Computed values

According to r²SCAN, SrAu2S4 (I41/a) has a highest polar longitudinal frequency of 360 cm-1.
According to r²SCAN, YIn3S6 (P21/m) has a highest polar longitudinal frequency of 345 cm-1.
At the r²SCAN level, La3AuGeS7 (P63) shows a highest polar longitudinal frequency of 424 cm-1.
At the r²SCAN and r²SCAN+rVV10 level, Mg3TeSe2 (Cc) shows a highest polar longitudinal frequency of 329 cm-1.
At the r²SCAN level, BaTb2O4 (Pnma) shows a highest polar longitudinal frequency of 579 cm-1.
At the r²SCAN and r²SCAN+rVV10 level, Ba2Cu2HfSe5 (C2/m) shows a highest polar longitudinal frequency of 219 cm-1.
According to r²SCAN and r²SCAN+rVV10, GeAsSe (C2/m) has a highest polar longitudinal frequency of 303 cm-1.
According to r²SCAN and r²SCAN+rVV10, Hg3ZnS4 (P-43m) has a highest polar longitudinal frequency of 294 cm-1.
According to r²SCAN and r²SCAN+rVV10, Li2Pt(OH)6 (P-3) has a highest polar longitudinal frequency of 3632 cm-1.
At the r²SCAN+U and HSE06 level, Y2MnCrO6 (P21/c) shows a highest polar longitudinal frequency of 738 cm-1.
At the r²SCAN and r²SCAN+rVV10 level, AsOF (P21) shows a highest polar longitudinal frequency of 846 cm-1.
At the r²SCAN level, AlSiP (P3m1) shows a highest polar longitudinal frequency of 504 cm-1.
At the r²SCAN level, SrMgNiH4 (P213) shows a highest polar longitudinal frequency of 1603 cm-1.
According to r²SCAN, Ba5Au2O8 (I4/mmm) has a highest polar longitudinal frequency of 571 cm-1.
According to r²SCAN and r²SCAN+rVV10, Zn2TeSe (P-4m2) has a highest polar longitudinal frequency of 229 cm-1.
According to r²SCAN+U and HSE06, BaCo(SO4)2 (P-1) has a highest polar longitudinal frequency of 1276 cm-1.